Computed values

Q: What does DD-PBE0 give for low-density amorphous InGaZnO4 (5.53 g/cm³) with one O atom replaced by N (O site originally coordinated by Ga (1.86 Å), Zn (1.96 Å) and In (2.11 Å)) (remark: a learned potential made the glass; not checked against measurements, and a related check on crystals missed; one site in one model)?
A: The reaction energy for filling the oxygen vacancy with ½N2 (charge state 0 → -1, Fermi level at the CBM, negative if favorable) is -0.57 eV and the reaction energy for filling the oxygen vacancy with ½N2 (charge state +2 → -1, Fermi level at the CBM, negative if favorable) is -1.57 eV.